Simulation summary

Compound & Case & Functional & Zero-point energy [eV] \\
\hline
gaseous TaO2H⁺ & doublet, rearranged, cation of: hydridodioxotantalum & ωB97X-D3(BJ) & 0.446 \\
gaseous InH3(NCMe)⁺ & doublet, in loosely held pieces, cation of: (acetonitrile)trihydridoindium & ωB97X-D3(BJ) & 1.669 \\
gaseous InMe2(NMe3)⁻ & singlet, anion of: dimethyl(trimethylamine)indium & ωB97X-D3(BJ) & 5.167 \\
gaseous Te(NH2) & name: amidotellurium & ωB97X-D3(BJ) & 0.667 \\